[phonons alone in PBEsol, at 300 K] orthorhombic TiGe in Pnma, orthorhombic: electron λ_mfp(300 K) = 16.5 nm
[phonons alone in PBEsol, at 300 K] orthorhombic SnLaLiGe in Cmcm, orthorhombic: electron λ_mfp(300 K) = 9.7 nm
[phonons alone in PBEsol, at 300 K] rock-salt YBi in Fm-3m: electron λ_mfp(300 K) = 27.7 nm
[phonons alone in PBEsol, at 300 K] orthorhombic PbZr3 in Cmcm, orthorhombic: electron λ_mfp(300 K) = 3.7 nm